Computed values

According to HSE06 (partly with r²SCAN force constants) + T-matrix and Boltzmann transport, the point defect $\mathrm{H_{i}}$ in 4H-SiC (4H, q = -1, without phonon-carrier scattering, n$_{def}$ = 1×10²⁰ cm⁻³) (remark: the same calculation in r2SCAN missed its lab check on dopants that give free carriers; the defect's scattering is probably a little low) has a mean phonon scattering rate at 2 THz due solely to defect-induced IFC changes of 0.12 ns⁻¹, a mean phonon scattering rate at 3 THz due solely to defect-induced IFC changes of 0.67 ns⁻¹, a mean phonon scattering rate at 4 THz due solely to defect-induced IFC changes of 2.6 ns⁻¹, a mean phonon scattering rate at 6 THz due solely to defect-induced IFC changes of 46 ns⁻¹, a mean phonon scattering rate at 8 THz due solely to defect-induced IFC changes of 130 ns⁻¹ and a mean phonon scattering rate at 12 THz due solely to defect-induced IFC changes of 47 ns⁻¹.